Calculated properties

HSE06 gives Ga2Pt2O7 (P2/m) a theoretical minimum vertical gap between the valence and conduction bands of 2.26 eV.

r2SCANh predicts that LaAsS3 (Pna21) has a theoretical minimum vertical gap between the valence and conduction bands of 1.94 eV, a theoretical SOC-corrected band gap of 1.88 eV, a mass density of 4.30 g/cm3 and an energy relative to competing phases of 45 meV atom⁻¹.

HSE06 predicts that ordered CdSb0.5As0.5 (P21/c) has a theoretical minimum vertical gap between the valence and conduction bands of 0.76 eV.

HSE06 gives Nb7Li3O19 (P63) a theoretical minimum vertical gap between the valence and conduction bands of 4.15 eV, a theoretical SOC-corrected band gap of 4.04 eV, a mass density of 4.83 g/cm3 and an energy relative to competing phases of 65 meV atom⁻¹.

HSE06 gives Y7LaO12 (C2/c) a theoretical minimum vertical gap between the valence and conduction bands of 5.64 eV, a theoretical SOC-corrected band gap of 5.58 eV, a mass density of 5.20 g/cm3 and an energy relative to competing phases of 13 meV atom⁻¹.

r2SCAN gives RhGa2ScO6 (Cm) a theoretical minimum vertical gap between the valence and conduction bands of 1.98 eV.

HSE06 gives ordered KCd0.5Zn0.5P (Pmma) a theoretical minimum vertical gap between the valence and conduction bands of 1.34 eV.

HSE06 predicts that In4LiP3TeS (Imm2) has a theoretical minimum vertical gap between the valence and conduction bands of 1.17 eV.

r2SCAN+rVV10 gives SnPbGeTe3 (P3m1) a theoretical minimum vertical gap between the valence and conduction bands of 0.69 eV.

HSE06 gives TiPbRa2O6 (Amm2) a theoretical minimum vertical gap between the valence and conduction bands of 2.00 eV.

HSE06 predicts that Ga2InN3 (Cmc21) has a theoretical minimum vertical gap between the valence and conduction bands of 2.21 eV.

HSE06 gives Mg7Ge2Bi2 (R-3m) a theoretical minimum vertical gap between the valence and conduction bands of 1.03 eV, a theoretical SOC-corrected band gap of 0.17 eV, a mass density of 4.54 g/cm3 and an energy relative to competing phases of 3 meV atom⁻¹.

HSE06 gives AlCO3F (P-6) a theoretical minimum vertical gap between the valence and conduction bands of 8.50 eV.

HSE06 gives SrTmInO4 (Pmc21) (remark: 4f levels left out) a theoretical minimum vertical gap between the valence and conduction bands of 4.60 eV and a theoretical SOC-corrected band gap of 4.50 eV.

HSE06 predicts that InAuO2 (R-3m) has a theoretical minimum vertical gap between the valence and conduction bands of 2.47 eV and a theoretical SOC-corrected band gap of 0.95 eV.

When GaSb0.5As0.5 (alloy, F-43m) is measured, the band gap is 0.81 eV. HSE06 gives chalcopyrite GaSb0.5As0.5 a theoretical minimum vertical gap between the valence and conduction bands of 1.07 eV.

HSE06 predicts that RbKAuSb (Pmmn) has a theoretical minimum vertical gap between the valence and conduction bands of 1.54 eV and a theoretical SOC-corrected band gap of 1.47 eV.

HSE06 gives Ti4Li2O9 (P-3c1) a theoretical minimum vertical gap between the valence and conduction bands of 4.77 eV, a mass density of 3.87 g/cm3 and an energy relative to competing phases of 14 meV atom⁻¹.

r2SCAN+D4 predicts that TeSeO4 (P42/m) has a theoretical minimum vertical gap between the valence and conduction bands of 3.97 eV.

HSE06 predicts that ZnGaON (Pmc21) has a theoretical minimum vertical gap between the valence and conduction bands of 1.82 eV.

HSE06 predicts that barium germanate (P63cm) has a theoretical minimum vertical gap between the valence and conduction bands of 5.62 eV.

HSE06 gives TaNaO2 (P63/mmc) a theoretical minimum vertical gap between the valence and conduction bands of 2.28 eV and a theoretical SOC-corrected band gap of 2.20 eV.

As measured, LiInS2 (orthorhombic, Pna21) has a band gap of 3.57 eV (direct). HSE06 gives chalcopyrite lithium indium sulfide a theoretical minimum vertical gap between the valence and conduction bands of 3.27 eV.

r2SCANh predicts that Cu2WS4 (P-42c) has a theoretical minimum vertical gap between the valence and conduction bands of 2.35 eV, a mass density of 4.56 g/cm3 and an energy relative to competing phases of 2 meV atom⁻¹.